triclinic OsSi4As4 (P1, triclinic) by GGA-PBEsol → directionally averaged hole effective mass (harmonic mean) 0.903 m₀, VRH shear modulus G 75.47 GPa, VRH-averaged elastic modulus E 185.4 GPa, ν_H 0.228, longitudinal sound speed in the polycrystalline material 5.997 km s⁻¹
orthorhombic CaAuZn2Sn (Fmm2, orthorhombic) by HISS+SOC → theoretical E_g 0.00 eV